DFT results

Q: What does hybrid DFT (HSE06) give for Tl₃CeBi₃S₈ (R3̄m, #166)?
A: The calculated minimum direct band gap is 1.13 eV, the calculated fundamental gap including spin–orbit effects is 0.77 eV and the calculated lowest direct bandgap including spin-orbit interaction is 0.77 eV.

Q: What does DFT (r2SCAN) give for YMg5Pd (Cmcm)?
A: The 4d orbital population per Y atom (occupied states) is 2.6, the centre of gravity of the occupied Y 4d states with respect to the Fermi energy is -1.76 eV, the 4d orbital population per Pd atom (occupied states) is 9.5 and the centre of gravity of the occupied Pd 4d states with respect to the Fermi energy is -3.47 eV.